Simulation summary

GLLB-SC gives Ta2O5 (Cmmm) (ε_[100] = +1.6%, uniaxial) a directionally averaged hole effective mass (harmonic mean) of 2.649 mₑ.
DFT-LDA predicts that WReS2Se2 (P-6m2) (-1.6% equibiaxial strain in (11-20)) has a DOS near E_F (about ±0.2 eV) of 0.368 states/eV per atom.